DFT results

We ran revTPSS on CSi₂Ti₆ (space group P-62m) (remark: doubtful: it includes the strain energy of another functional's geometry) and found that its energy of mixing from Ti2Si and Ti2C in the P-62m structure is -78.26 meV/atom.